Zn cluster with 6 atoms on H-covered Si(111), at one H per top Si atom, unreacted with the surface | rev-vdW-DF2 (remark: the same calculation in r2SCAN+rVV10 missed its lab check; a larger cell may hold a lower, longer shape; rests on an intact structure that is metastable against reacting with the surface) | energy of the heaped or upright form less the flat-lying form: 0.01 eV
Rh_6/α-Al2O3(0001) (clean surface), unreacted with the surface | rev-vdW-DF2 (remark: the same calculation in r2SCAN+rVV10 missed its lab check; the flat form isn't level) | energy of the heaped or upright form less the flat-lying form: 0.20 eV
a 5-atom Ni cluster on a free monolayer of MoS2, with one top S in 16 missing, unreacted with the surface | rev-vdW-DF2 (remark: the same calculation in r2SCAN+rVV10 missed its lab check; rests on an intact structure that is metastable against reacting with the surface) | energy of the heaped or upright form less the flat-lying form: 0.18 eV
5-atom W cluster on bare Ti-terminated TiN(111), unreacted with the surface | PBEsol (remark: the same calculation in r2SCAN+rVV10 missed its lab check; includes a change of the slab's own moment; the slab's magnetism may be an artefact) | energy of the heaped or upright form less the flat-lying form: 1.11 eV